Computed values

With r2SCAN+rVV10, we obtain for K₂LiCoH₆ (Pnnm) a density of 2.04 g/cm³, an energy above competing phases of -47 meV/atom and a cohesive energy of 2.63 eV/atom.
Calculations on Li₃Ti₃VPt₄In₄ (R3m) with r2SCAN+rVV10 yield a density of 9.83 g/cm³, an energy above competing phases of 48 meV/atom and a cohesive energy of 4.64 eV/atom.
With r2SCAN meta-GGA, we obtain for TaNbN₂ (P3m1) a density of 11.66 g/cm³, an energy above competing phases of 24 meV/atom, a cohesive energy of 7.32 eV/atom and a states at Fermi level of 0.10 per eV per atom.
With r2SCAN meta-GGA, we obtain for K₂LaAg(BO₃)₂ (P2₁/c) a density of 4.17 g/cm³, an energy above competing phases of 50 meV/atom and a cohesive energy of 5.57 eV/atom.
Calculations on Ta3Mo4Sb (R3) with r2SCAN meta-GGA yield a density of 12.73 g/cm³, an energy above competing phases of 160 meV/atom, a cohesive energy of 6.15 eV/atom and a states at Fermi level of 0.80 per eV per atom.
With r2SCAN meta-GGA, we obtain for SrLaO₂(O₂) (Cm) a density of 4.84 g/cm³ and an energy above competing phases of 93 meV/atom.
Calculations on V₃O₄ (I4̄3m) with r2SCAN meta-GGA yield a density of 4.91 g/cm³, an energy above competing phases of 88 meV/atom and a cohesive energy of 6.09 eV/atom.
With r2SCAN meta-GGA, we obtain for AuGe (Pmma) (spin-unpolarized) a density of 10.92 g/cm³, a cohesive energy of 3.57 eV/atom and a states at Fermi level of 0.274 per eV per atom.
With r2SCAN+rVV10, we obtain for Hf₃OS₅ (Cm) a density of 6.14 g/cm³, an energy above competing phases of 85 meV/atom and a cohesive energy of 6.33 eV/atom.
Calculations on Sc3As2Te (P-3m1) with r2SCAN+rVV10 yield a density of 5.22 g/cm³, an energy above competing phases of 24 meV/atom, a cohesive energy of 5.12 eV/atom and a states at Fermi level of 0.27 per eV per atom.
Calculations on LiAl4O5(OH)3 (R3m) with r2SCAN meta-GGA yield a density of 3.28 g/cm³, an energy above competing phases of 26 meV/atom and a cohesive energy of 5.44 eV/atom.
With r2SCAN meta-GGA, we obtain for SrYAlTiO₆ (R3) a density of 5.23 g/cm³, an energy above competing phases of 56 meV/atom and a cohesive energy of 6.61 eV/atom.
With r2SCAN meta-GGA, we obtain for Pd2AgHg (P4/mmm) a density of 12.88 g/cm³, an energy above competing phases of 29 meV/atom, a cohesive energy of 3.04 eV/atom and a states at Fermi level of 0.22 per eV per atom.
Calculations on ZnAl₂B₆ (P6/mmm) with r2SCAN+rVV10 yield a density of 3.95 g/cm³, an energy above competing phases of 83 meV/atom, a cohesive energy of 5.18 eV/atom and a states at Fermi level of 0.10 per eV per atom.
With r2SCAN meta-GGA, we obtain for CuTa₃O₈ (P6̄2m) a density of 9.11 g/cm³, an energy above competing phases of 85 meV/atom and a cohesive energy of 6.89 eV/atom.
With r2SCAN+rVV10, we obtain for BiInO2 (Cmcm) a density of 8.49 g/cm³, an energy above competing phases of 200 meV/atom, a cohesive energy of 4.00 eV/atom and a states at Fermi level of 0.27 per eV per atom.